Formula & Space group & System & Theory & Remark & Result \\
\hline
HgCdMg$_2$Se$_4$ & Cm & - & OFR2 & doubtful: it includes the strain energy of another functional's geometry & energy of formation -0.87 eV per atom \\
Cu$_5$Ge & C2/m & neutral germanium-on-copper antisite (Ge$_\text{Cu}$) (site 2 of 3), 36-atom supercell, Cu-rich conditions & DFT (r2SCAN) & - & defect formation energy 0.75 eV \\
tetracobalt nitride & Pm$\bar{3}$m & selenium-for-nitrogen substitution (Se$_\text{N}$), sublattice concentration 1/8 & PBEsol+DMFT & - & largest lasting moment of a d shell in the paramagnet 1.721 μB; largest instantaneous moment of a d shell 1.919 μB \\
SrBaSbI & R3m & (11$\bar{2}$0) slab, film 9.8 angstroms in thickness & DFT (r2SCAN) & - & ionization potential 3.58 eV \\
monocalcium gallate & Fd$\bar{3}$m & cadmium-for-calcium substitution (Cd$_\text{Ca}$), sublattice concentration 1/4 & DFT (LDA) & - & calculated widest gap near the Fermi level 2.475 eV; calculated gap between filled and empty levels 2.475 eV \\
baryte (barium sulphate) & - & - & vdW-DF3-opt2 & - & calculated smallest direct gap 6.176 eV \\
D022 titanium trialuminide & - & zirconium-for-aluminum substitution (Zr$_\text{Al}$) (site 1 of 2), sublattice concentration 1/27 & DFT-PBEsol & - & density of states within about 0.4 eV of the Fermi level 0.481 states/eV per atom \\
AlNiCoRu & I$\bar{4}$m2 & - & DFT-PBEsol & - & net moment 0.59 μB per atom \\